Q: What does r2SCAN+rVV10 give for C12H15Cl2NO2S (Cc)?
A: The atomic volume is 10.2 Å^3/atom.

Q: What does r2SCAN give for Sr2Rh3 (Cmce)?
A: The per-atom electron population of the occupied Rh(4d) states is 8.6 and the Rh 4d-band center vs. EF (occupied states) is -2.01 eV.

Q: What does r2SCAN give for Cu3 Pd1 Sn4 Sr2 (P-4m2)?
A: The volume-normalised absorption cross-section of a small spherical particle in water over 400–700 nm is 26 μm²/μm³ and the volume-normalised absorption cross-section of a small spherical particle in water over 700–1350 nm is 4.8 μm²/μm³.

Q: What does r2SCAN+rVV10 give for Ca2AgSb (Fm-3m)?
A: The imaginary part of the interband dielectric function at 3 eV is 14 and the imaginary part of the interband dielectric function at 5 eV is 3.9.

Q: What does r2SCAN give for iridium-193 Mössbauer spectra of Fe1 In1 Ir1 Zr1 (F-43m)?
A: The Ir isomer shift relative to Ir metal is 0.42 mm/s.

Q: What does r2SCAN give for La1 Mg7 Ni5 (Imm2)?
A: The imaginary part of the interband dielectric function at 0.5 eV is 110, the imaginary part of the interband dielectric function at 0.75 eV is 58, the imaginary part of the interband dielectric function at 1 eV is 39, the imaginary part of the interband dielectric function at 1.25 eV is 30, the imaginary part of the interband dielectric function at 1.5 eV is 23 and the imaginary part of the interband dielectric function at 2 eV is 16.

Task: estimate the r2SCAN result for Ca1 La2 Mg5 (I4/mmm).
Answer: ħω_p 3.03 eV, r.m.s. Fermi speed 3.58 ×10⁵ m/s, product of resistivity and mean free path 21.2 ×10⁻¹⁶ Ω m², smallest intraband plasma frequency 2.50 eV, largest principal plasma frequency 3.27 eV and ρ0λ along the best axis 18.7 ×10⁻¹⁶ Ω m²

Q: What does r2SCAN+U+rVV10 give for Cl6 Na2 W1 (P21/c)?
A: The average tungsten spin moment with its induced spin polarisation included is 2 μ_B.

Q: What does r2SCAN+U give for perovskite DyCrO3?
A: The per-atom electron population of the occupied Dy(5d) states is 1.2, the occupied Dy 5d band centre relative to the VBM is -3.83 eV, the per-atom electron population of the occupied Cr(3d) states is 4.1, the occupied Cr 3d band centre relative to the VBM is -2.29 eV, the per-atom electron population of the occupied O(2p) states is 5.0 and the occupied O 2p band centre relative to the VBM is -3.29 eV.

Q: What does r2SCAN give for NaBa3SbO6 (R-3c)?
A: The magnitude of CQ(Ba) is 70.2 MHz, the highest nuclear quadrupole resonance frequency of barium is 37.8 MHz, the main component Vzz of the EFG tensor at Sb is -0.57 ×10²¹ V/m², the EFG asymmetry parameter η at the Sb site is 0.00, the magnitude of CQ(Sb) is 7.42 MHz and the highest nuclear quadrupole resonance frequency of antimony is 2.23 MHz.

Q: What does r2SCAN give for Ag4 Au1 Pd7 (P-1)?
A: The atomic volume is 15.9 Å^3/atom.

Q: What does r2SCAN give for Rh3 Sn1 Zn2 (P-3m1)?
A: The bare Drude plasma energy is 4.66 eV, the minimum unscreened ħω_p over polarizations is 4.09 eV, the first (lowest) plasmon energy is 18.07 eV, the opaque-surface solar absorptance α_sol is 45 %, the luminous transmittance of a 10 nm thick film is 24 % and the hyperbolic bandwidth is 0.00 eV.

Q: What does r2SCAN+rVV10 shifted to the HSE06 gap give for ordered Mg0.5Cd0.5Se (Cm)?
A: The refractive index na at 589 nm is 2.41, the refractive index n for 589 nm light polarised normal to (001) is 2.42 and the n (E ∥ b, λ = 589 nm) is 2.43.

Task: estimate the r2SCAN result for Pd3 S2 (C2/c).
Answer: partial DOS of Pd 4d states at EF per eV and Pd atom 0.41 and partial DOS of S 3p states at EF per eV and S atom 0.39

Q: What does r2SCAN+rVV10 give for NbW2Se4S2 (R3m)?
A: The average volume of niobium atoms by Bader partitioning is 12.5 Å3, the average volume of tungsten atoms by Bader partitioning is 14.3 Å3, the average volume of selenium atoms by Bader partitioning is 23.8 Å3 and the average volume of sulfur atoms by Bader partitioning is 23.2 Å3.

Q: What does r2SCAN give for Ga1 Ir2 Mg1 (P4/mmm)?
A: The bulk modulus K is 208 GPa.